compound; symmetry; method; calculated bandgap [eV]
K2Ca(HF2)4; P4/nnc; HSE; 9.63
As2O5; P21/c; HSE; 3.30
Ag2MnCrSe4; R3m; r2SCAN+rVV10; 0.00
olivine-type CaYGaO4; Pnma; HSE; 5.13
Na2Zn2O3; P43212; HSE; 2.94
KLaCuH5; Ama2; r²SCAN; 1.81
VCo3Si6; P-4c2; HSE; 0.00
In2Se5; P2_12_12_1; HSE; 1.91
Fe4GaS8; F-43m; HSE; 0.00
NaZnP; P6_3/mmc; HSE; 1.96
Ba3Sb2O8; R-3m; HSE; 4.67
Li3SiS; R-3m; HSE; 1.35